Task: estimate the r2SCAN result for BaGaBi2 (C2/c).
Answer: B0 30 GPa

Task: estimate the r²SCAN+U result for mullite-type YMn₂O₅.
Answer: B0 175 GPa

Task: estimate the r2SCAN result for CaHf₃N₄ (P6₃/mmc).
Answer: B0 222 GPa

Q: What does r2SCAN give for Ni₆O₇ (R3̄)?
A: The B0 is 176 GPa.